Calculated properties

[PBEsol on HSE06 geometries] monoclinic hafnium(IV) oxide, F–La complex (F_O–La_Hf), charge -1, spin 1/2, on the O site with 3 Hf at a mean 2.08 Å, about C1 symmetry, nucleus: Hf with 7 O at 2.04 to 2.25 Å, 5.62 Å from the atom with the most spin (remark: hardly checked against measurements for such a metal; this charge is never the stable one; the orbital term is left out, and may be large; the isotropic part lacks core polarization): isotropic hyperfine coupling constant of ¹⁷⁷Hf = 17.6 MHz, dipolar ¹⁷⁷Hf hyperfine coupling constant T (A∥ = a_iso + 2T) = -0.53 MHz
[hybrid DFT (HSE06)] ordered Hf0.5Zr0.5O2 in Pc, monoclinic, W–vacancy complex (W_Hf–V_O), polar orthorhombic phase, Hf and Zr in alternate (001) planes, charge -1, spin 1/2, on the O site with 1 Hf and 2 Zr at a mean 2.11 Å, about C1 symmetry, nucleus: Hf with 7 O at 2.04 to 2.25 Å, 3.43 Å from the atom with the most spin (remark: hardly checked against measurements for such a metal; this charge is never the stable one; the ground state is unsure; the isotropic part lacks core polarization): isotropic hyperfine coupling constant of ¹⁷⁷Hf = 17.3 MHz, dipolar ¹⁷⁷Hf hyperfine coupling constant T (A∥ = a_iso + 2T) = 0.42 MHz